First-principles data

InGaSe2 [I222], +3.6% biaxial strain in the (001) plane / PET-OMAD-S (machine-learned potential) / E_strain: 12.31 meV per atom / average in-plane stress (tensile positive): 2.103 GPa